1. SiO₂ film on the Si(001) substrate in model 3, O vacancy (charge 0; 2.7 Å into the amorphous SiO2 from the interface; nearest its centre are Si at 1.2 Å, Si at 1.5 Å and O at 2.1 Å) in a stack: PBEsol on HSE06 geometries (remark: atoms' shifts narrowly missed their lab check; one small model of the interface) defect-induced initial-state ΔE_B(Si 2p) for one atom at a distance of 1.2 Å from the defect center -0.13 eV, defect-induced initial-state ΔE_B(Si 2p) for one atom at a distance of 1.5 Å from the defect center -0.18 eV, defect-induced initial-state ΔE_B(O 1s) for one atom at a distance of 2.1 Å from the defect center 0.05 eV, defect-induced O 1s XPS binding energy shift in the initial-state approximation for the one atom of the lower-valued of 2 types located 2.4 Å from the center of the defect 0.03 eV, initial-state contribution to the defect-induced O 1s binding-energy shift ΔE_B of an individual atom 2.4 Å from the defect center (algebraically higher of 2 distinct shifts at that distance) 0.10 eV, defect-induced initial-state ΔE_B(O 1s) for one atom at a distance of 2.5 Å from the defect center -0.06 eV
2. EI fragmentation of gaseous Sc(NH₂) to Sc⁺ (Sc(NH₂) + e⁻ → Sc⁺ + NH₂ + 2e⁻): PBE0-D3(BJ)//ωB97X-D3(BJ) (remark: not checked against measurements) thermodynamic threshold (T = 0 K) 9.97 eV